When MgZrZn11 [C2/m] is calculated with DFT-r2SCAN, the average interband contribution to Im(ε) in the 800–2500 nm range is 39.
When Ti4FeIr [P4/mmm] is calculated with DFT-r2SCAN, the average interband contribution to Im(ε) in the 800–2500 nm range is 32.